Crystal & System & Theory & Product-state length of the new C-In bond [Å] \\
\hline
(011̄2) surface of InF₃ & ligand transfer F* + AlCl(CH3)2 → CH3* + AlFCl(CH3), which hands CH3 to a top In atom (originally bonded to 6 F), 1.17 nm² cell & r²SCAN+rVV10 & 2.14 \\
In₂O₃(111) (bixbyite, Ia-3, fluorinated surface, 3.4 F/nm²) & ligand transfer F* + AlCl(CH3)2 → CH3* + AlFCl(CH3), which hands CH3 to a top In atom (originally bonded to 3 O and 3 F), 1.78 nm² cell & r²SCAN+rVV10 & 2.20 \\